Simulation summary

DFT-PBE predicts that ordered LiHg₀.₅Cd₀.₅OBr₀.₅Cl₀.₅ (space group Pmma, no. 51) has a crystallographic density D_x of 5.16 g/cm^3 and an energy above the lowest-energy combination of other phases of 34 meV/atom. DFT-PBE gives antimony(III) oxyfluoride (space group P2₁/c, no. 14) a crystallographic density D_x of 4.78 g/cm^3, an energy above the lowest-energy combination of other phases of 11 meV/atom and an E_coh of 4.09 eV atom⁻¹.